Computed values

InGaSe2 in R3m was studied in PBEsol+D3(BJ), where its E_f equals -0.46 eV atom⁻¹.
Within HSE06@PBE, HfZrSiGeO8 in I-4m2 (under uniaxial strain of +1.5% in the [110] direction) is found to have a calculated band gap of 6.63 eV.
Within PET-OMat-S (machine-learned potential), a 2D form of CdZnCl4 (ε_biax = +0.5% in plane) is found to have a strain-induced change in total energy of 0.285 meV/atom and an average in-plane stress (tensile positive) of 0.222 N/m.
Within PET-OMAD-S (machine-learned potential), cubic perovskite PbSnO3 is found to have a longitudinal wave speed cL in a polycrystal of 5.358 km/s, an isotropic aggregate VS of 2.966 km/s and a θD^el of 412.9 K.
Within PET-OMat-S (machine-learned potential), Li2TaPO6 in R3 (remark: without LO-TO splitting) is found to have a maximum zone-center phonon frequency (no LO-TO splitting) of 904 1/cm.
Mg3ZnS4 in Pm-3m was studied in PBE (remark: without LO-TO splitting), where its maximum zone-center phonon frequency (no LO-TO splitting) equals 305 1/cm.
TaWSe2Te2 in P3m1 (+3% (0001) biaxial strain) was studied in rev-vdW-DF2, where its density of states within about 0.2 eV of the Fermi energy equals 0.524 states/eV per atom and its average in-plane stress (tensile positive) equals 4.610 GPa.
InGaZnO4 in R3m was studied in SevenNet-l3i5 (machine-learned potential), where its E_f equals -1.64 eV atom⁻¹.
Ga2AlP3 in P3m1 (+1% uniaxial strain along [0001]) was studied in PET-OMAD-S (machine-learned potential), where its mean atomic volume equals 20.3 Å^3/atom.
Fe in I4/mmm was studied in PBE, where its density of states within about 0.4 eV of the Fermi energy equals 1.282 states/eV per atom and its maximum local spin moment equals 1.556 Bohr magnetons. Experimentally, Fe (γ, Fm-3m) has an ordered moment of 0.7 μB (for Fe, neutron diffraction).
Within MACE-MPA-0 (machine-learned potential), LaAs3O8 in Cm is found to have a mean atomic volume of 13.7 Å^3/atom.
Within PBE, NiRuAl6 in P-6m2 is found to have a calculated band gap of 0.00 eV.
MoRe6Co in P-6m2 was studied in MACE-MPA-0 (machine-learned potential), where its incompressibility equals 310 GPa.
CoPtCu in P3m1 (+0.8% (0001) biaxial strain) was studied in PBEsol, where its density of states within about 0.2 eV of the Fermi energy equals 0.942 states/eV per atom, its average vF equals 3.620 10⁵ m/s, its spin polarization around the Fermi energy equals -62.14 %, its maximum local spin moment equals 1.773 Bohr magnetons, its strain-induced change in total energy equals 1.843 meV/atom and its average in-plane stress (tensile positive) equals 3.314 GPa.
Within PET-OMat-S (machine-learned potential), Mn2AlAs3 in P-6m2 is found to have a mean atomic volume of 17.0 Å^3/atom.
Ag3Bi2SbS6 in P-3m1 was studied in SevenNet-l3i5 (machine-learned potential), where its minimum optical phonon frequency ω_min at the Γ point (imaginary modes negative) equals -58.74 1/cm.
RhPtCuAl in F-43m (under an applied pressure of 6 GPa) was studied in SevenNet-0 (machine-learned potential), where its mean atomic volume equals 13.6 Å^3/atom.
thortveitite-type Y2Si2O7 (-0.8% (100) biaxial strain) was studied in PBE, where its calculated band gap equals 4.86 eV.
Within r2SCAN, Ba2MnNiO6 in P4/mmm is found to have a calculated band gap of 0.00 eV.
Within PBE, SiPb in I-4m2 is found to have a density of states within about 0.2 eV of the Fermi energy of 0.491 states/eV per atom and an average vF of 11.31 10⁵ m/s.
Within vdW-DF-C09, K2CaTiO4 in Pmm2 (remark: doubtful: it includes the strain energy of another functional's geometry) is found to have an E_f of -2.65 eV atom⁻¹.
Within r2SCAN, HfZrO4 in Pc is found to have a directionally averaged hole effective mass (harmonic mean) of 1.828 mₑ.
Mn2Ta2O7 in Fd-3m (+0.8% (001) biaxial strain) was studied in PBE (remark: not the ground state), where its CBM effective mass equals 0.40 mₑ.
rhombohedral CsGeI3 was studied in GW (G0W0@PBE), where its calculated lowest direct band-gap energy E_dir equals 1.630 eV. In the lab, it shows a band gap of 1.6 eV.